r²SCAN run on amorphous InGaZnO4, O atom (bonded to 2 In and 1 Ga; 3.97 Å from the defect) at interstitial H (charge -1; as H on metal; nearest metals Zn at 1.7 Å, In at 1.9 Å, Zn at 2.7 Å, In at 2.9 Å and Ga at 3.3 Å) (remark: not checked against measurements; a learned potential made the glass; usually not the lowest form at this charge; includes a lasting rearrangement of the glass; without the cell's charged background, about 0.2 eV higher per unit of positive charge; with the core hole its sign may differ) finished: initial-state O 1s core-level shift (CLS) from the mean O binding energy in the defect-free film = -0.41 eV, change in the atom's initial-state O 1s binding energy on introducing the defect = -0.03 eV
r²SCAN run on amorphous In-Ga-Zn oxide (In:Ga:Zn = 2:1:2), O atom (bonded to 1 In, 1 Ga and 1 Zn; 1.82 Å from the defect) at interstitial H (charge +1; as a hydroxyl; nearest metals In at 2.5 Å, Zn at 2.7 Å, In at 2.8 Å, Ga at 2.9 Å and In at 3.1 Å) (remark: not checked against measurements; a learned potential made the glass; without the cell's charged background, about 0.2 eV higher per unit of positive charge; with the core hole its sign may differ) finished: initial-state O 1s core-level shift (CLS) from the mean O binding energy in the defect-free film = 0.60 eV, change in the atom's initial-state O 1s binding energy on introducing the defect = 0.20 eV
r²SCAN run on amorphous In-Ga-Zn oxide (In:Ga:Zn = 2:1:1), O atom (bonded to 2 In and 2 Ga; to 2 In and 1 Ga without the defect; 2.78 Å from the defect) at an O vacancy holding one H (charge -1; as H on metal; the missing O was bonded to 2 In and 2 Zn; nearest metals Zn at 1.5 Å, Zn at 2.1 Å, In at 2.5 Å, In at 2.5 Å and In at 2.9 Å) (remark: not checked against measurements; a learned potential made the glass; it may ionize in a larger cell; metals trap two of the electrons, and in HSE06 such forms are almost never as stable as charge +1; includes a lasting rearrangement of the glass; without the cell's charged background, about 0.2 eV higher per unit of positive charge; with the core hole its sign may differ) finished: initial-state O 1s core-level shift (CLS) from the mean O binding energy in the defect-free film = 0.13 eV, change in the atom's initial-state O 1s binding energy on introducing the defect = 0.37 eV
r²SCAN run on a-In–Ga–Zn–O with cation ratio In:Ga:Zn = 1:1:2, O atom (bonded to 1 Ga and 2 Zn; to 1 In, 1 Ga and 2 Zn without the defect; 2.45 Å from the defect) at an O vacancy (charge +2; the missing O was bonded to 1 In, 1 Ga and 2 Zn; nearest metals Zn at 2.4 Å, Zn at 2.4 Å, Ga at 2.6 Å, Zn at 3.3 Å and Ga at 3.4 Å) (remark: not checked against measurements; a learned potential made the glass; includes a lasting rearrangement of the glass; without the cell's charged background, about 0.2 eV higher per unit of positive charge; with the core hole its sign may differ) finished: initial-state O 1s core-level shift (CLS) from the mean O binding energy in the defect-free film = 0.08 eV, change in the atom's initial-state O 1s binding energy on introducing the defect = -0.71 eV
r²SCAN run on a-Ga2O3, O atom (bonded to 4 Ga; 2.77 Å from the defect) at an O vacancy holding one H (charge -1; as H on metal; the missing O was bonded to 3 Ga; nearest metals Ga at 1.6 Å, Ga at 1.6 Å, Ga at 2.1 Å, Ga at 3.3 Å and Ga at 3.4 Å) (remark: not checked against measurements; a learned potential made the glass; metals trap two of the electrons, and in HSE06 such forms are almost never as stable as charge +1; without the cell's charged background, about 0.2 eV higher per unit of positive charge; with the core hole its sign may differ) finished: initial-state O 1s core-level shift (CLS) from the mean O binding energy in the defect-free film = 0.09 eV, change in the atom's initial-state O 1s binding energy on introducing the defect = -0.21 eV